Ru$_5$ScSr$_{18}$Na$_6$O$_{36}$ (space group P-3) by r2SCAN meta-GGA -> density 5.07 g/cm3, decomposition energy (negative if stable) 18 meV per atom, atomisation energy per atom 5.14 eV/atom, Fermi-level density of states 0.39 per eV per atom
PrRbB$_{12}$O (space group Imm2), no spin by r2SCAN meta-GGA -> density 3.83 g/cm3, Fermi-level density of states 0.005 per eV per atom
Sc$_5$Co intermetallic (space group Cmcm) by r2SCAN meta-GGA -> density 3.54 g/cm3, decomposition energy (negative if stable) 46 meV per atom, atomisation energy per atom 4.20 eV/atom, Fermi-level density of states 0.78 per eV per atom
Cu2ZnGeTe2Se2 (space group C2) by r2SCAN+rVV10 -> density 5.85 g/cm3, decomposition energy (negative if stable) 36 meV per atom, atomisation energy per atom 3.34 eV/atom
Mg$_3$TeSe$_2$ (space group P-3m1) by r2SCAN+rVV10 -> density 4.48 g/cm3, decomposition energy (negative if stable) 42 meV per atom, atomisation energy per atom 3.51 eV/atom
CuBC4N4 (space group P-43m) by r2SCAN meta-GGA -> density 1.90 g/cm3, decomposition energy (negative if stable) 492 meV per atom, atomisation energy per atom 5.76 eV/atom; vs observed: density = 1.94 g/cm³ (experimental density, not X-ray)
Ba4B11O20F (space group Cmc21) by r2SCAN meta-GGA -> density 3.83 g/cm3, decomposition energy (negative if stable) -4 meV per atom, atomisation energy per atom 6.62 eV/atom
Mg15Hf48CrN16 (space group Fmm2) by r2SCAN meta-GGA -> density 10.81 g/cm3, decomposition energy (negative if stable) 101 meV per atom, atomisation energy per atom 5.88 eV/atom, Fermi-level density of states 0.52 per eV per atom
Pd$_4$Au$_3$Zn intermetallic (space group I4/mmm) by r2SCAN meta-GGA -> density 14.30 g/cm3, decomposition energy (negative if stable) 24 meV per atom, atomisation energy per atom 3.75 eV/atom, Fermi-level density of states 0.51 per eV per atom
Zr6Ni16Ge7 (space group Fm-3m) by r2SCAN meta-GGA -> density 8.56 g/cm3, decomposition energy (negative if stable) -29 meV per atom, atomisation energy per atom 5.28 eV/atom, Fermi-level density of states 0.58 per eV per atom
Ga$_3$SiCN$_3$ (space group P3m1) by r2SCAN meta-GGA -> density 5.47 g/cm3, decomposition energy (negative if stable) 75 meV per atom, atomisation energy per atom 4.97 eV/atom
CoNiSi2 (space group P21/m) by r2SCAN meta-GGA -> density 6.16 g/cm3, decomposition energy (negative if stable) 30 meV per atom, atomisation energy per atom 5.13 eV/atom, Fermi-level density of states 0.33 per eV per atom
Sc$_2$MnNi$_3$ intermetallic (space group P6$_3$/mmc) by r2SCAN meta-GGA -> density 6.26 g/cm3, decomposition energy (negative if stable) -13 meV per atom, atomisation energy per atom 4.63 eV/atom, Fermi-level density of states 0.53 per eV per atom
Ag2SeCl6 (space group R-3) by r2SCAN+D4 -> density 3.97 g/cm3, decomposition energy (negative if stable) 29 meV per atom
titanium aluminum oxide Ti$_2$AlO (space group P6$_3$/mmc) by r2SCAN meta-GGA -> density 4.50 g/cm3, decomposition energy (negative if stable) 64 meV per atom, atomisation energy per atom 5.55 eV/atom, Fermi-level density of states 0.60 per eV per atom
titanium zinc carbide Ti$_4$ZnC$_3$ (space group P6$_3$/mmc) by r2SCAN meta-GGA -> density 5.08 g/cm3, atomisation energy per atom 6.21 eV/atom, Fermi-level density of states 0.251 per eV per atom